First-principles data

Ga5B2N5P2 in R3m
functional: rev-vdW-DF2
energy of formation: 0.04 eV per atom

Ti2WCr2Mo in C2/m
functional: MACE-MPA-0 (machine-learned potential)
energy of formation: -0.01 eV per atom